First-principles data

An isolated sheet of lead(II) oxide [Pmn21, #31] (N = 2 layers) was studied in GGA-PBE, where its theoretical bandgap energy equals 2.06 eV. Experimentally, bulk PbO (α-PbO litharge, tetragonal, P4/nmm) has a band gap of 1.92 eV.

Within HSE06@PBE, a (001) slab of magnesium oxide (slab thickness = 8.5 Å) is found to have a theoretical bandgap energy of 5.05 eV. When bulk MgO (rock-salt, Fm-3m) is measured, the band gap is 7.8 eV (approximate).